Simulation summary

crystal	symmetry	case	method	remark	result
C2N2Se4	P2_1/c	-	rVV10	-	softest optical mode frequency at q = 0 (negative if unstable) 23.68 1/cm
AlBi2IS4	C2/m	under biaxial strain of -1% in the (001) plane	PET-MAD-S 1.6 (machine-learned potential)	-	strain energy Es 1.346 meV atom⁻¹; average in-plane stress (tensile positive) -0.830 GPa
CrNiPPt4	P4/mmm	-	HSE06	-	total magnetic moment per atom 0.69 μB per atom
CoFeGe4Y2	C2	-	HISS	-	calculated band gap 0.00 eV
Pt6SnSr2	C2/m	-	r²SCAN	-	volume per atom 20.0 Å3/atom
Co4Ni3Pt	Pmm2	under biaxial strain of +1% in the (010) plane	HISS	doubtful: the cells may be in different spin or electronic states, so their differences needn't come from the stated change	electronic density of states near the Fermi level (within about 0.2 eV) 0.293 states/eV per atom; near-EF spin polarization -29.59 %; largest atomic spin magnetic moment 2.262 μ_B
NbTa2W8	C2/m	-	r²SCAN	-	avg. NN distance at the Nb site (8 neighbors) 2.779 angstrom
InAl3S4	P63mc	+1% biaxial strain in the (0001) plane	r²SCAN+D3(BJ)	-	calculated minimum direct band gap 2.525 eV